{"formula": "PtIrKB2", "sg": "#43", "xc": "DFT-PBE", "formation enthalpy [eV/atom]": -0.24}
{"formula": "Fe4LuGe2", "sg": "#58", "xc": "DFT-r2SCAN", "formation enthalpy [eV/atom]": -0.28}
{"formula": "TaTlO3", "sg": "#160", "xc": "r2SCAN+rVV10", "formation enthalpy [eV/atom]": -2.44}
{"formula": "NH4SnN2I3", "sg": "#160", "xc": "DFT-r2SCAN", "formation enthalpy [eV/atom]": -0.38}
{"formula": "double perovskite RuCuLa2O6", "xc": "DFT-r2SCAN", "formation enthalpy [eV/atom]": -2.41}
{"formula": "ZnKSb2", "sg": "#129", "xc": "r2SCAN+rVV10", "formation enthalpy [eV/atom]": -0.32}
{"formula": "HgAs", "sg": "Cmce", "case": "no spin", "xc": "DFT-PBE", "formation enthalpy [eV/atom]": 0.06}
{"formula": "Co3Lu4", "sg": "#220", "xc": "DFT-r2SCAN", "formation enthalpy [eV/atom]": 0.06}
{"formula": "TaNS", "sg": "#59", "xc": "r2SCAN+rVV10", "formation enthalpy [eV/atom]": -1.20}
{"formula": "CeSc4GaAl4", "sg": "R-3m", "xc": "DFT-r2SCAN", "formation enthalpy [eV/atom]": -0.44}
{"formula": "bismuth nickelate", "sg": "#161", "xc": "r2SCAN+U+rVV10", "formation enthalpy [eV/atom]": -1.15}
{"formula": "LiFeScS3", "sg": "P6322", "xc": "r2SCAN+rVV10", "formation enthalpy [eV/atom]": -1.48}
{"formula": "Au2RbBr7", "sg": "#15", "case": "spin-paired calculation", "xc": "r2SCAN+rVV10", "formation enthalpy [eV/atom]": -0.55}
{"formula": "MnLaTlO4", "sg": "#129", "xc": "r2SCAN+rVV10", "formation enthalpy [eV/atom]": -2.41}
{"formula": "RuTi3", "sg": "#223", "xc": "DFT-PBE", "formation enthalpy [eV/atom]": -0.27}
{"formula": "Fe2AcKO6", "sg": "#225", "xc": "r2SCAN+U", "formation enthalpy [eV/atom]": -2.11}